| Formula | Symmetry | Case | Method | Result |
|---|---|---|---|---|
| SnGeSb$_4$Se$_8$ | - | nanosheet | DFT (LDA) | ΔH$_f$ -0.20 eV atom⁻¹ |
| Ti$_5$CN$_4$ | I4/m | Sn-on-Ti substitution (Sn$_{Ti}$) (next to 2 C and 4 N), 1 in every 15 substituted | DFT-PBE | electronic DOS in a window of about ±0.4 eV centered on the Fermi energy 0.386 states/eV per atom |